crystal; symmetry; system; method; cubic forces at classical thermal displacements percent of harmonic; four phonon percent of heat carrying phonons scattering; tunnelling percent of conductivity
Be₂Si₂AsP₃; C2, no. 5; T = 300 K; r2SCAN meta-GGA; 14; 5; 0.00